First-principles data

We ran r2SCAN meta-GGA on BaMo3O10 (barium molybdenum oxide) in P21/c and found that its dNN(Mo–O) is 1.70 Å and its dNN(Ba–O) is 2.66 Å.
We ran r²SCAN+rVV10 on Rb2AgICl4 in C2/c and found that its dNN(Ag–Cl) is 2.38 Å, its dNN(I–Cl) is 2.56 Å and its dNN(Rb–Cl) is 3.11 Å.
We ran r²SCAN+rVV10 on C32H32N2O2 in P-1 and found that its dNN(C–H) is 1.08 Å, its dNN(C–N) is 1.16 Å, its dNN(C–O) is 1.35 Å and its C–C nearest-neighbor distance is 1.37 Å.
When intermetallic Hf3FeIr2 in Cmmm is calculated with r2SCAN meta-GGA, the dNN(Hf–Fe) is 2.77 Å and the dNN(Hf–Ir) is 2.79 Å.
When Cs3Al2F9 in P63/mmc is calculated with r2SCAN meta-GGA, the dNN(Al–F) is 1.74 Å and the dNN(Cs–F) is 3.02 Å.
We ran r2SCAN meta-GGA on Cs3HgF6 in P21/c and found that its dNN(Hg–F) is 2.09 Å and its dNN(Cs–F) is 2.84 Å.
We ran r2SCAN meta-GGA on Sr3LaAu4 in Im-3m and found that its dNN(La–Au) is 3.28 Å and its dNN(Sr–Au) is 3.28 Å.
When NaLuCr2O8 (sodium lutetium chromium oxide) in I-4m2 is calculated with r2SCAN meta-GGA, the dNN(Cr–O) is 1.64 Å, the dNN(Lu–O) is 2.28 Å and the dNN(Na–O) is 2.32 Å.
We ran r2SCAN meta-GGA on SrAg2RuF8 (strontium silver ruthenium fluoride) in P2/m and found that its dNN(Ru–F) is 1.89 Å, its dNN(Ag–F) is 2.36 Å and its dNN(Sr–F) is 2.44 Å.
When Sr7Bi3O2 (strontium bismuth oxide) in I4/mmm is calculated with r²SCAN+rVV10, the dNN(Sr–O) is 2.52 Å and the dNN(Sr–Bi) is 3.37 Å.
We ran r2SCAN meta-GGA on Cs7Au4At in Cm and found that its dNN(Cs–Au) is 3.44 Å and its dNN(Cs–At) is 3.85 Å.
We ran r2SCAN meta-GGA on Cs2AgZnF6 in I4/mmm and found that its dNN(Zn–F) is 2.00 Å, its dNN(Ag–F) is 2.10 Å and its dNN(Cs–F) is 3.06 Å.
We ran r2SCAN meta-GGA on FeIr6Ga in P4/mmm and found that its dNN(Fe–Ir) is 2.68 Å, its Ir–Ir nearest-neighbor distance is 2.68 Å and its dNN(Ir–Ga) is 2.71 Å.
We ran r²SCAN+U on Fe2OF2 in C2/c and found that its dNN(Fe–O) is 1.94 Å and its dNN(Fe–F) is 2.06 Å.
We ran r2SCAN meta-GGA on ordered LiHf0.5Ti0.5IrSn in P-4m2 and found that its dNN(Li–Sn) is 2.70 Å, its dNN(Li–Ti) is 2.70 Å, its dNN(Ir–Sn) is 2.73 Å, its dNN(Ti–Ir) is 2.73 Å and its dNN(Hf–Ir) is 2.77 Å.
When Cu3Si (copper silicide) in Pm-3n is calculated with r2SCAN meta-GGA, the Cu–Cu nearest-neighbor distance is 2.28 Å and the dNN(Cu–Si) is 2.54 Å.